Crystal & System & Functional & Ag–Cl bond distance [Å] & Shortest Ag–O(water) distance [Å] & Longest Ag–O(H2O) bond [Å] \\
\hline
[AgCl(H$_{2}$O)$_{2}$](aq) & distorted T-shaped, singlet & B3LYP-D4/C-PCM with no outer waters & 2.389 & 2.267 & 2.629 \\